With r2SCAN, we obtain for a sheet of MnP2SnSeS5 a me* of 1.18 m₀. Calculations on Ga2Al3P4As (space group R3m) with PBEsol yield a me* of 0.34 m₀. With PBEsol, we obtain for Cs3KP2O6F2 (space group Pmn21) a me* of 0.45 m₀. Calculations on Ba2 Bi1 Nb1 O6 (space group I4/m) with optB88-vdW yield a me* of 0.56 m₀. With LDA, we obtain for CdZrO3 (space group R3c) a me* of 0.42 m₀. With PBE, we obtain for Cd3Zn3Se3TeS2 (space group Cm) a me* of 0.10 m₀. Calculations on Sb2SeTe2 (space group Pm) with PBE (remark: doubtful: the gap is so narrow that the bands may be inverted) yield a me* of 0.12 m₀. Calculations on ordered InSe0.5S0.5 (space group R3m) with LDA yield a me* of 0.09 m₀. Calculations on Hf1 La4 O14 Ti3 (space group R-3m) with PBEsol yield a me* of 1.04 m₀. With PBE+D3(BJ), we obtain for a freestanding sheet of Bi1 Sb1 Se1 Te2 (space group P2/m) (2 layers thick) a me* of 0.09 m₀. Calculations on Al1 As1 Ga2 P2 (space group P3m1) with PBE+D3 (remark: doubtful) yield a me* of 0.38 m₀. Calculations on a freestanding sheet of Hf3 S5 Se1 (space group Cm) (1-layer-thick film) with PBE+D3(BJ) (remark: doubtful) yield a me* of 0.40 m₀.